Fe$_{8}$MnPt$_{3}$ [P2/m], Ag dopant on a Pt site (AgPt) (next to 11 Fe and 1 Mn), 1/6 substitution
functional: hybrid DFT (HSE06)
remark: not the ground state
density of states N(E) averaged over approximately E$_{F}$ ± 0.4 eV: 0.318 states/eV per atom
spin polarisation near the Fermi level: -49.94 %
total spin moment m$_{s}$ of the cell: 59.04 Bohr magnetons
largest local spin magnetic moment μ$_{spin}$: 3.978 Bohr magnetons

C$_{4}$Hf$_{3}$V [Pm$\bar{3}$m]
functional: hybrid DFT (HSE06)
density of states N(E) averaged over approximately E$_{F}$ ± 0.4 eV: 0.244 states/eV per atom

Mo$_{2}$NbPt$_{8}$V [Fmmm]
functional: r2SCAN-L
density of states N(E) averaged over approximately E$_{F}$ ± 0.4 eV: 0.661 states/eV per atom
alloy formation enthalpy from the Pmmm parent compounds NbMoPt$_{4}$ and VMoPt$_{4}$: -0.913 meV/atom

GeRh$_{2}$SiSr [Cmme]
functional: rVV10
density of states N(E) averaged over approximately E$_{F}$ ± 0.4 eV: 0.528 states/eV per atom